Calculated properties

## SiO2(101) (α-cristobalite, 4.9 single silanols/nm²), band of the Si-O stretch of OH bonded to Si (mixed with the bend of OH bonded to Si; motion of the slab's own bonds; 7 modes per cell) at the reacting site before the step O-SiMe3* + WF6 → O-WF5* + SiMe3F (earlier: SiMe3(NMe2) binds at O-H and loses NMe2 as HNMe2), cell area 1.6 nm²
r2SCAN+rVV10 results
remark: such values missed their lab check in r2SCAN+rVV10
harmonic wavenumber of the band's lowest mode: 892 cm-1
harmonic wavenumber of the band's highest mode: 975 cm-1
harmonic wavenumber (as seen by a field normal to the surface): 928 cm-1
harmonic wavenumber (as seen by a field parallel to the surface): 911 cm-1